1. ZrTaC$_2$ (zirconium tantalum carbide) (P3m1), Hf substituting for Ta ($\mathrm{Hf_{Ta}}$) (site 2 of 3), 1 out of 9: r2SCAN meta-GGA (remark: doubtful) ΔE$_{sub}$ -0.9 eV
2. MgY$_2$N (magnesium yttrium nitride) (P6$_3$/mmc), Co substituting for Mg ($\mathrm{Co_{Mg}}$), 1 out of 8: HSE06 hybrid DFT (remark: doubtful: the cells may be in different spin or electronic states, so their differences needn't come from the stated change) ΔE$_{sub}$ 0.3 eV
3. W2VReS8 (Pmm2), P substituting for S (site 4 of 4), 1 in 16: r²SCAN+rVV10 ΔE$_{sub}$ 1.8 eV
4. Pt-In compound PtIn$_2$ (Fm-3m), Ta substituting for Pt ($\mathrm{Ta_{Pt}}$), 1 out of 8: optB88-vdW (remark: doubtful: it includes the strain energy of another functional's geometry) ΔE$_{sub}$ 3.7 eV
5. rhombohedral BaBiO$_3$, Sr substituting for Ba ($\mathrm{Sr_{Ba}}$), 1 out of 6: r2SCAN meta-GGA ΔE$_{sub}$ 0.2 eV
6. Nb$_2$C (niobium carbide) (Pnma), Ge substituting for C ($\mathrm{Ge_{C}}$), 1 out of 8: DFT (PBEsol) ΔE$_{sub}$ 3.7 eV
7. B-Ta$_2$O$_5$, Bi substituting for Ta ($\mathrm{Bi_{Ta}}$), 1 out of 8: HSE06 hybrid DFT ΔE$_{sub}$ 8.5 eV
8. A15 Mo$_3$Ge, Fe substituting for Mo ($\mathrm{Fe_{Mo}}$), 1 out of 24: r2SCAN meta-GGA ΔE$_{sub}$ 0.9 eV
9. phi-AgIn$_2$ (I4/mcm), Nb substituting for In ($\mathrm{Nb_{In}}$), 1 out of 16: HSE06 hybrid DFT ΔE$_{sub}$ 1.9 eV
10. Nb$_2$Mo$_2$S$_5$Se$_3$ (P1), Te substituting for Se ($\mathrm{Te_{Se}}$) (site 1 of 3), 1 out of 6: HSE06+D3(BJ) (remark: doubtful: the cell isn't fully relaxed) ΔE$_{sub}$ 0.6 eV
11. pyrochlore-type In$_2$Si$_2$O$_7$, Bi substituting for In ($\mathrm{Bi_{In}}$), 1 out of 8: BEEF-vdW (remark: doubtful: it includes the strain energy of another functional's geometry) ΔE$_{sub}$ 1.5 eV
12. cinnabar-type HgO, Sb substituting for Hg ($\mathrm{Sb_{Hg}}$), 1 out of 12: HSE06 hybrid DFT (remark: doubtful: it includes the strain energy of another functional's geometry) ΔE$_{sub}$ -0.2 eV
13. cubic antiperovskite Ca3GeO (Pm-3m), Te substituting for Ge, 1 in 8: HSE06 hybrid DFT (remark: doubtful: differences from other cells or methods may come from unequal k-meshes, smearings or other settings) ΔE$_{sub}$ 0.2 eV
14. In$_2$SbSe (P4/mmm), Pb substituting for In ($\mathrm{Pb_{In}}$) (next to 2 Sb and 4 Se), 1 out of 16: PET-MAD-S 1.6 (machine-learned potential) ΔE$_{sub}$ -0.1 eV
15. In$_2$GaTe$_2$Se (C2), I substituting for Se ($\mathrm{I_{Se}}$), 1 out of 5: PET-MAD-S 1.6 (machine-learned potential) ΔE$_{sub}$ 0.3 eV
16. V7Ni6 (R-3m), Hf substituting for V (6-fold site), 1 in 28: HSE06 hybrid DFT ΔE$_{sub}$ 0.8 eV
17. LaCo4B (P6/mmm), Ca substituting for La (20-fold site), 1 in 6: DFT (PBEsol) ΔE$_{sub}$ 0.9 eV
18. r-BN, Si substituting for N ($\mathrm{Si_{N}}$), 1 out of 32: rVV10 ΔE$_{sub}$ 8.5 eV
19. Al$_2$B$_4$N$_5$As (R3), Cd substituting for Al ($\mathrm{Cd_{Al}}$) (site 2 of 2), 1 out of 8: DFT (PBEsol) ΔE$_{sub}$ 5.3 eV
20. In8PAs7 (Cm), Se substituting for As (site 4 of 7), 1 in 21: HSE06 hybrid DFT (remark: doubtful: it includes the strain energy of another functional's geometry) ΔE$_{sub}$ 0.3 eV
21. CdZnTe$_2$ (cadmium zinc telluride) (R3m), Al substituting for Zn ($\mathrm{Al_{Zn}}$), 1 out of 7: r2SCAN meta-GGA (remark: doubtful) ΔE$_{sub}$ 1.0 eV
22. Mn (Fm-3m), Zn substituting for Mn, 1 in 27: SOGGA (remark: doubtful: it includes the strain energy of another functional's geometry) ΔE$_{sub}$ 0.4 eV
23. La$_5$Ge$_2$Te (Fmmm), Bi substituting for Ge ($\mathrm{Bi_{Ge}}$) (site 2 of 2), 1 out of 8: DFT-LDA (remark: doubtful: it includes the strain energy of another functional's geometry) ΔE$_{sub}$ 0.0 eV
24. Mg-Y-Rh-Ni compound Mg$_3$YRhNi$_7$ (Cm), Cd substituting for Mg ($\mathrm{Cd_{Mg}}$) (next to 1 Mg, 9 Ni, 3 Rh and 3 Y), 1 out of 9: r2SCAN meta-GGA ΔE$_{sub}$ 0.4 eV